Calculated properties

[DFT-PBEsol] Ag2Ni2AsP in P4mm: calculated band gap = 0.0 eV
[DFT-HSE06] Ir3In2Al in P4/mmm, +3.6% biaxial strain in the (001) plane: volume = 16 Å³ per atom